First-principles data

RPBE//r2SCAN+rVV10 gives the etch step (*Si)2(*SiH)SiH + F2(g) → (*Si)2SiHF + *SiHF (F2 breaking the Si-Si dimer bond; biaxially strained by -2%) on H-terminated Si(100)-(2×1) (one H per dimer atom) (1.14 nm² cell) (remark: not checked against measurements) a reaction energy (from the separated reactants to the product, at the best site found) of -6.90 eV.